DFT (r2SCAN) predicts that ZnRh2B (Cmcm) has a net magnetization of 0.00 μB/atom. r2SCAN+rVV10 predicts that LiVP4O12·6H2O (C2/c) (remark: the magnetic order is undecided) has a net magnetization of 0.06 μB/atom. DFT (r2SCAN) predicts that Bi5PS6 (C2/m) has a net magnetization of 0.00 μB/atom. DFT (r2SCAN) predicts that ordered W0.5Mo0.5C (Pmm2) has a net magnetization of 0.00 μB/atom. r2SCAN+rVV10 gives Al7Ni4La3 (C2/m) a net magnetization of 0.00 μB/atom. DFT-LDA gives hexagonal zirconium(II) oxide a net magnetization of 0.00 μB/atom. DFT (r2SCAN) gives dicopper oxide (Cu2O) (Fm-3m) a net magnetization of 0.00 μB/atom. DFT (r2SCAN) predicts that Al5V (P6_322) has a net magnetization of 0.00 μB/atom. DFT (r2SCAN) predicts that Ga3Y4Si (Pmm2) (remark: the magnetic order is undecided) has a net magnetization of 0.15 μB/atom. r2SCAN+rVV10 gives Ti3CrSe8 (R-3m) (remark: the magnetic order is undecided) a net magnetization of 0.00 μB/atom. r2SCAN+rVV10 predicts that MgSr3Te4 (P4/mmm) has a net magnetization of 0.00 μB/atom. DFT (r2SCAN) gives scandium disilicide (ScSi2) (I4_1/amd) a net magnetization of 0.00 μB/atom.